Crystal, System, Theory, Remark, Result
"slab model of the orthorhombic Pca21 HfO2 (111) surface (free-standing, 3 cation layers)", "polar axis c, with 4 × (O replaced by 2 F) on each face per 45 Å² cell", one-shot HSE06 on r2SCAN+rVV10 orbitals and geometries, not checked against measurements; it may have no barrier to the lower form; only metastable; the k-mesh can miss a band edge, "electron affinity χ of the positively poled surface, referenced to the bulk conduction band minimum 3.89 eV; bulk-based EA of the negatively polarized surface 4.53 eV"
a free-standing (110) film of 4 cation layers cut from rutile (P42/mnm) TiO2, "2×1 cell, with 1 × (O replaced by 2 Cl) on each face per 38 Å² cell", HSE06 on r2SCAN+rVV10 geometries, not checked against measurements; the k-mesh can miss a band edge, "EA (bulk band edge, mean of both faces) 5.49 eV"
"slab model of the orthorhombic Pca21 Hf0.5Zr0.5O2 (111) surface (free-standing, 5 cation layers)", "polar axis c, Hf and Zr in alternate planes, with 1 × (O replaced by N on the positive face and H⁺ added on the negative face) per 45 Å² cell", one-shot HSE06 on r2SCAN+rVV10 orbitals and geometries, not checked against measurements; sensitive to the arrangement of H; the k-mesh can miss a band edge, "electron affinity χ of the positively poled surface, referenced to the bulk conduction band minimum 1.88 eV"